R3m InGaZnO4 with 11.1% of the Ga atoms replaced by Se (1.4×10²¹ cm⁻³), crystalline, Ga and Zn in distinct layers, ordered neutral dopants, lattice constants fixed at pristine r2SCAN values, dopant site symmetry m, SOC neglected | r2SCAN meta-GGA (remark: not checked against measurements; another form is close in energy, and other methods may prefer it) | computed E − E_VBM of the second-lowest minority-spin impurity band in the gap, band average: 2.04 eV | computed E_bottom of the second-lowest minority-spin in-gap impurity band measured from the VBM: 1.98 eV | computed upper edge of the second-lowest minority-spin in-gap impurity band relative to the VBM: 2.07 eV | occupancy of the second-lowest minority-spin band of impurity states in the forbidden gap: 0.0 % | Se share of the second-lowest minority-spin impurity band in the gap: 50 % | contribution from atoms neighbouring the Se impurity to the second-lowest-lying minority-spin defect band in the gap: 31 %
As_S-doped HfS2 (P-3m1) at 5.56% site fraction, 1.7×10²¹ As/cm³, layered bulk crystal, periodic neutral dopants, pristine r2SCAN+rVV10 cell, no SOC | LAK on r2SCAN+rVV10 geometries (remark: not checked against measurements; its carriers are neither clearly free nor bound; the valence band edge is ill-defined) | computed E − E_VBM of the second-lowest minority-spin impurity band in the gap, band average: 0.68 eV | computed E_bottom of the second-lowest minority-spin in-gap impurity band measured from the VBM: 0.18 eV | computed upper edge of the second-lowest minority-spin in-gap impurity band relative to the VBM: 1.08 eV | occupancy of the second-lowest minority-spin band of impurity states in the forbidden gap: 6 % | As share of the second-lowest minority-spin impurity band in the gap: 34 % | contribution from atoms neighbouring the As impurity to the second-lowest-lying minority-spin defect band in the gap: 28 %